Calculated properties

When RaThBr6 (C2/c, monoclinic) is calculated with r²SCAN+rVV10, the net magnetic moment is 0.0 μB per atom.
We ran r²SCANh on Li5SbO5 (C2/m, monoclinic) and found that its net magnetic moment is 0.0 μB per atom.